compound, symmetry, case, functional, remark, result
hexagonal ScB2Sb3, P-6m2, -, DFT (LDA), -, density of states within about 0.4 eV of the Fermi energy 0.498 states/eV per atom
tetragonal Pd9PtFe2, P4/mmm, -, DFT-PBE, -, density of states within about 0.4 eV of the Fermi energy 0.976 states/eV per atom; spin polarisation of the electronic states near the Fermi level -28.60 %; maximum site-projected spin moment 3.270 μB
trigonal TaMo3S6Se2, P3m1, -4.5% biaxial strain in the (0001) plane, SCAN, -, density of states within about 0.4 eV of the Fermi energy 0.199 states/eV per atom
monoclinic NiPt4Mo2Si5, Pm, -2% uniaxial strain along [001], DFT (LDA), -, density of states within about 0.4 eV of the Fermi energy 0.477 states/eV per atom
hexagonal tungsten(VI) sulfide (WS3), P6/mmm, at 4 GPa, DFT-PBE, -, density of states within about 0.4 eV of the Fermi energy 0.521 states/eV per atom
δ3-molybdenum mononitride, -, -, SCAN, -, density of states within about 0.4 eV of the Fermi energy 0.379 states/eV per atom
LaCoAl4, Pmma, -, DFT-PBE, -, density of states within about 0.4 eV of the Fermi energy 0.309 states/eV per atom
Co2Pt5IrSi8, Cm, -, DFT-r2SCAN, -, density of states within about 0.4 eV of the Fermi energy 0.204 states/eV per atom
hexagonal Co2Rh, P-6m2, -, DFT-PBE, -, density of states within about 0.4 eV of the Fermi energy 1.127 states/eV per atom; spin polarisation of the electronic states near the Fermi level -30.17 %; maximum site-projected spin moment 1.931 μB
trigonal Zr2VY, P3m1, on the lattice of YHfZr2, DFT-r2SCAN, -, density of states within about 0.4 eV of the Fermi energy 0.983 states/eV per atom; spin polarisation of the electronic states near the Fermi level -1.08 %; maximum site-projected spin moment 1.871 μB
tetragonal AuInO, P-42m, -, DFT-r2SCAN, -, density of states within about 0.4 eV of the Fermi energy 0.184 states/eV per atom
ScBN2, P-62m, -, DFT (LDA), -, density of states within about 0.4 eV of the Fermi energy 0.233 states/eV per atom
monoclinic Mn2PBr, Cm, "+2% uniaxial strain along [100], other dimensions held", DFT-PBEsol, -, density of states within about 0.4 eV of the Fermi energy 0.389 states/eV per atom; maximum site-projected spin moment 3.722 μB
monoclinic Pt8GeSi7, Cm, -0.5% biaxial strain in the (010) plane, DFT-PBE, -, density of states within about 0.4 eV of the Fermi energy 0.261 states/eV per atom; E_strained − E_unstrained 0.616 meV atom⁻¹; average in-plane stress (tensile positive) -1.211 GPa
Ti3NbO8, P2/m, +1.5% biaxial strain in the (100) plane, DFT-PBE, doubtful, density of states within about 0.4 eV of the Fermi energy 0.371 states/eV per atom
γ-nickel, -, no spin, DFT (LDA), doubtful, density of states within about 0.4 eV of the Fermi energy 2.112 states/eV per atom
rhombohedral Pd4Se3S5, R3, -0.8% biaxial strain in the (0001) plane, MS2, -, density of states within about 0.4 eV of the Fermi energy 0.583 states/eV per atom
trigonal Sn6Si5C, P3m1, -, DFT-r2SCAN, -, density of states within about 0.4 eV of the Fermi energy 0.231 states/eV per atom
cubic Rh2CuO4, -, +0.5% biaxial strain in the (001) plane, revPBE, doubtful, density of states within about 0.4 eV of the Fermi energy 0.668 states/eV per atom
Mg14GaSb, P-6m2, -, DFT-PBE, -, density of states within about 0.4 eV of the Fermi energy 0.405 states/eV per atom
trigonal TiHf5C2N4, P-3m1, -, PW91, -, density of states within about 0.4 eV of the Fermi energy 0.269 states/eV per atom
Nb4Cr4CN3, Amm2, +4.5% shear strain between [100] and [010], DFT-PBEsol, -, density of states within about 0.4 eV of the Fermi energy 0.418 states/eV per atom; E_strained − E_unstrained 20.72 meV atom⁻¹; shearing stress (τ) 13.28 GPa
cubic ZnCuO2, F-43m, -, DFT (LDA), -, density of states within about 0.4 eV of the Fermi energy 0.697 states/eV per atom
tetragonal Sr2BaGe3O9, P4/mmm, "+4.5% biaxial strain in the (110) plane, other dimensions held", DFT-PBEsol, -, density of states within about 0.4 eV of the Fermi energy 0.232 states/eV per atom; E_strained − E_unstrained 52.62 meV atom⁻¹; average in-plane stress (tensile positive) 14.95 GPa
Ge2Si5C5, Cm, at 4.5 GPa, DFT-r2SCAN, -, density of states within about 0.4 eV of the Fermi energy 0.111 states/eV per atom
monoclinic Al2Y2GeSi, C2/m, "+3% biaxial strain in the (100) plane, other dimensions held", DFT-PBE, -, density of states within about 0.4 eV of the Fermi energy 0.322 states/eV per atom; E_strained − E_unstrained 22.11 meV atom⁻¹; average in-plane stress (tensile positive) 5.432 GPa
W3MoTe8, Pm, +1.12% shear strain between [001] and [100], PBE+D3(BJ), -, density of states within about 0.4 eV of the Fermi energy 0.314 states/eV per atom; E_strained − E_unstrained 0.066 meV atom⁻¹; shearing stress (τ) 0.057 GPa
orthorhombic Mo2WTaSe8, Pmm2, -, PBE+D3(BJ), doubtful, density of states within about 0.4 eV of the Fermi energy 0.273 states/eV per atom
hexagonal TiNbTaN3, P-6m2, "+2% uniaxial strain along [11-20], other dimensions held", DFT-PBE, -, density of states within about 0.4 eV of the Fermi energy 0.374 states/eV per atom; E_strained − E_unstrained 7.055 meV atom⁻¹; uniaxial stress (tension positive) 10.78 GPa
rhombohedral Fe17Sc2C3, R-3m, -, DFT-r2SCAN, -, density of states within about 0.4 eV of the Fermi energy 0.576 states/eV per atom; spin polarisation of the electronic states near the Fermi level -6.27 %; maximum site-projected spin moment 2.794 μB
trigonal W5HfN6, P-31m, -, DFT-PBE, -, density of states within about 0.4 eV of the Fermi energy 0.430 states/eV per atom
Si5GeP8, Pm, +1.5% biaxial strain in the (010) plane, DFT-r2SCAN, -, density of states within about 0.4 eV of the Fermi energy 0.119 states/eV per atom